DFT results

Task: estimate the rev-vdW-DF2 result for Mo(N(CH3)2)2 adsorbed on Mo/Si-terminated tetragonal MoSi2(110).
Answer: closest Mo(ads)–Si(surf) contact 2.35 Å, shortest bond from adsorbate Mo to surface Mo 2.91 Å, closest N(ads)–Mo(surf) contact 2.23 Å, adsorbate Mo–N bond length 2.14 Å and adsorbate C–N bond length 1.47 Å